Simulation summary

When the reactant complex of the gas-phase reaction Ru(C2H5)Cp(CO)2 + SiCl(OSiH3)3 → Ru(C2H5)Cl(CO)2 + Si(OSiH3)3(cyclo[CHCHCHCHCH]) (singlet; second reactant: a molecular model of a chloride; surface modeled: silica) is calculated with ωB97X-D3(BJ), the ruthenium–carbon distance for the bond that the reaction cleaves is 2.25 Å, the Mayer bond order of the Ru–C bond broken in the reaction is 1.84, the silicon–chlorine distance for the bond that the reaction cleaves is 2.04 Å, the Mayer bond order of the Si–Cl bond broken in the reaction is 1.17, the r_Ru–Cl (bond formed during the reaction) is 4.48 Å and the Mayer bond order of the Ru–Cl bond formed in the reaction is 0.00.
When the gas-phase protolysis Ru(MeCp)2 + N2H4 → Ru(NH2NH)(MeCp) + MeCpH (MeCpH: 1-methylcyclopentadiene) is calculated with ωB97X-D3(BJ), the length of the first reactant's ruthenium–carbon bond undergoing reaction is 2.16 Å, the BO_Mayer(Ru–C) of the reacting bond in reactant 1 is 2.42, the first reactant's Hirshfeld charge on ruthenium is 0.30 e, the H–N bond length (reacting bond, second reactant) is 1.02 Å and the Mayer bond order of the reacting H-N bond in the second reactant is 0.99.